First-principles data

With r2SCAN on HSE06 geometries, we obtain for a pair made of substitutional magnesium on the zirconium site and substitutional germanium on the zirconium site (MgZr–GeZr) in baddeleyite (ZrO₂) (charge -1, spin 1/2, about C1 symmetry, nucleus: Zr with 7 O at 2.01 to 2.33 Å, 2.16 Å from the atom with the most spin) (remark: this charge is never the stable one; the isotropic part lacks core polarization; in a test radical the isotropic part was over 25% off the all-electron value) an axial hyperfine parameter b of ⁹¹Zr (defined by A∥ = a + 2b) of -0.61 MHz.

With PBEsol on HSE06 geometries, we obtain for La on Hf's site next to W on Hf's site in HfZrO4 (Pc) (polar orthorhombic phase, Hf and Zr in alternate (001) planes, charge -2, spin 3/2, about C1 symmetry, nucleus: Zr with 7 O at 2.08 to 2.22 Å, 3.43 Å from the atom with the most spin) (remark: hardly checked against measurements for such a metal; the isotropic part lacks core polarization) an axial hyperfine parameter b of ⁹¹Zr (defined by A∥ = a + 2b) of -0.35 MHz.